Computed values

crystal	space group	theory	remark	formation energy from the elements [eV atom⁻¹]
Ta3TiC2Pb2	P3m1	optB86b-vdW	doubtful: it includes the strain energy of another functional's geometry	-0.34
Sc2MnAgC	P4/mmm	HSE06	not the ground state; doubtful: it includes the strain energy of another functional's geometry	-0.28
Au3Cu7	C2/m	r2SCAN	-	-0.04
CaNb2S6	C2/m	SCAN	doubtful: it includes the strain energy of another functional's geometry	-1.24
CaAg6Sn2	P4/mmm	WC	-	-0.15
Ti3VC3N	R3m	r2SCAN	-	-1.18
Co3Zn	R-3m	optPBE-vdW	-	0.04
NbVCl6	Fm-3m	MS0	-	-1.28